Computed values

Formula	Method	ω_max(Γ) with LO-TO splitting [1/cm]
YAG (Al5Y3O12)	DFT-PBEsol	847